DFT results

r²SCAN+D3(BJ)-ATM gives SrGa2Al in Pnma a density of states within about 0.4 eV of the Fermi energy of 0.265 states/eV per atom.

DFT-PBEsol predicts that the (010) surface of monoclinic Cd2ZnTe3 in Cc, no. 9 (20.2 Å thick film) has an ionization energy of 5.20 eV.